First-principles data

Q: What does r2SCAN with semicore states give for an O atom (bonded to 3 Ga and 1 Zn at 1.88 to 2.20 Å) in amorphous gallium zinc oxide with an atomic Ga:Zn ratio of 2:1 (quenched sample no. 5, free of defects) (remark: such values missed their lab check; a learned potential made the glass)?
A: The quadrupole coupling C_Q of ¹⁷O is 3.47 MHz.

Q: What does LAK on r2SCAN geometries give for an O atom (bonded to 3 In; 3.04 Å from the defect) at an O vacancy holding one H (charge -1; as H on metal; the missing O was bonded to 1 In and 2 Ga; nearest metals In at 1.5 Å, Ga at 2.1 Å, Ga at 2.1 Å, In at 3.2 Å and Ga at 3.4 Å) in amorphous indium gallium oxide with an atomic In:Ga ratio of 2:1 (remark: such values missed their lab check; a learned potential made the glass; the structure isn't a minimum in HSE06; it may ionize in a larger cell; metals trap two of the electrons, and in HSE06 such forms are almost never as stable as charge +1)?
A: The quadrupole coupling C_Q of ¹⁷O is 4.20 MHz.

Q: What does LAK on r2SCAN geometries give for an O atom (bonded to 1 Ga and 2 Zn; 2.52 Å from the defect) at interstitial H (charge -1; as H on metal; nearest metals Ga at 1.6 Å, Zn at 2.2 Å, Ga at 2.5 Å, Zn at 2.9 Å and Zn at 3.0 Å) in amorphous Ga-Zn oxide (Ga:Zn = 1:1) (remark: such values missed their lab check; a learned potential made the glass; usually not the lowest form at this charge)?
A: The quadrupole coupling C_Q of ¹⁷O is -3.45 MHz.

Q: What does r²SCAN give for an O atom (bonded to 1 In, 1 Ga and 1 Zn; 2.91 Å from the defect) at interstitial H (charge -1; as H on metal; nearest metals Ga at 1.6 Å, Ga at 2.0 Å, Ga at 2.9 Å, In at 3.0 Å and Zn at 3.3 Å) in amorphous indium gallium zinc oxide with an atomic ratio of In:Ga:Zn = 1:3:6 (remark: such values missed their lab check; a learned potential made the glass; usually not the lowest form at this charge)?
A: The quadrupole coupling C_Q of ¹⁷O is 4.76 MHz and the field-gradient asymmetry η is 0.07.

Task: estimate the LAK on r2SCAN geometries result for an O atom (bonded to 4 In; 2.28 Å from the defect) at an O vacancy (charge +2; the missing O was bonded to 4 In; nearest metals In at 2.2 Å, In at 2.4 Å, In at 2.7 Å, In at 2.8 Å and In at 3.5 Å) in amorphous In-Ga-Zn oxide (In:Ga:Zn = 10:1:1) (remark: such values missed their lab check; a learned potential made the glass; the sign means little, as η is near 1).
Answer: quadrupole coupling C_Q of ¹⁷O 1.39 MHz

Task: estimate the LAK on r2SCAN geometries result for an O atom (bonded to 2 In and 1 Ga at 1.81 to 2.17 Å) (the lower in coupling of 2 such) in amorphous In-Ga oxide (In:Ga = 1:1) (defect-free, quenched sample 7) (remark: such values missed their lab check; a learned potential made the glass).
Answer: quadrupole coupling C_Q of ¹⁷O 3.96 MHz

Q: What does r²SCAN give for an O atom (bonded to 4 In; 2.91 Å from the defect) at an O vacancy (charge 0; the missing O was bonded to 3 In; nearest metals In at 1.7 Å, In at 1.8 Å, In at 2.1 Å, In at 3.5 Å and In at 3.8 Å) in amorphous indium zinc oxide with an atomic In:Zn ratio of 5:1 (remark: such values missed their lab check; a learned potential made the glass; it may ionize in a larger cell)?
A: The quadrupole coupling C_Q of ¹⁷O is 4.62 MHz and the field-gradient asymmetry η is 0.25.

Task: estimate the r2SCAN with semicore states result for an O atom (bonded to 4 In at 2.11 to 2.50 Å) in amorphous indium gallium zinc oxide with an atomic ratio of In:Ga:Zn = 4:1:1 (quenched sample no. 6, free of defects) (remark: such values missed their lab check; a learned potential made the glass).
Answer: quadrupole coupling C_Q of ¹⁷O 1.86 MHz

Q: What does LAK on r2SCAN geometries give for an O atom (bonded to 3 Ga; 3.46 Å from the defect) (the higher in coupling of 2 such) at interstitial H (charge +1; as a hydroxyl; nearest metals Ga at 2.4 Å, Ga at 2.4 Å, Ga at 2.5 Å, Ga at 2.5 Å and Ga at 2.6 Å) in amorphous Ga2O3 (remark: such values missed their lab check; a learned potential made the glass)?
A: The quadrupole coupling C_Q of ¹⁷O is 5.01 MHz.

Q: What does r²SCAN give for an O atom (bonded to 1 In and 2 Ga; 2.62 Å from the defect) at interstitial H (charge -1; as H on metal; nearest metals In at 1.8 Å, In at 2.3 Å, Ga at 2.4 Å, Ga at 2.7 Å and Ga at 3.1 Å) in amorphous indium gallium zinc oxide with an atomic ratio of In:Ga:Zn = 1:3:2 (remark: such values missed their lab check; a learned potential made the glass; usually not the lowest form at this charge; includes a lasting rearrangement of the glass)?
A: The quadrupole coupling C_Q of ¹⁷O is -5.86 MHz and the field-gradient asymmetry η is 0.68.

Task: estimate the r²SCAN result for an O atom (bonded to 2 Ga and 1 Zn; 2.92 Å from the defect) at an O vacancy with one H 2.9 Å away (charge -1; as H on metal; the missing O was bonded to 3 Ga; the metals nearest to the vacant site are Ga at 1.6 Å, Ga at 1.6 Å, Ga at 2.1 Å, Ga at 3.4 Å and Ga at 3.4 Å) in amorphous gallium zinc oxide with an atomic Ga:Zn ratio of 5:1 (remark: such values missed their lab check; a learned potential made the glass; metals trap two of the electrons).
Answer: quadrupole coupling C_Q of ¹⁷O 4.80 MHz and field-gradient asymmetry η 0.37

Q: What does r²SCAN give for an O atom (bonded to 4 Zn; to 1 In and 3 Zn without the defect; 3.32 Å from the defect) at an O vacancy with one H 3.9 Å away (charge -1; as H on metal; the missing O was bonded to 1 In and 3 Zn; the metals nearest to the vacant site are In at 1.7 Å, Zn at 1.8 Å, In at 2.4 Å, In at 2.5 Å and Zn at 3.2 Å) in amorphous In-Zn oxide (In:Zn = 1:2) (remark: such values missed their lab check; a learned potential made the glass; it may ionize in a larger cell; metals trap two of the electrons, and in HSE06 such forms are almost never as stable as charge +1; includes a lasting rearrangement of the glass)?
A: The quadrupole coupling C_Q of ¹⁷O is -1.21 MHz and the field-gradient asymmetry η is 0.57.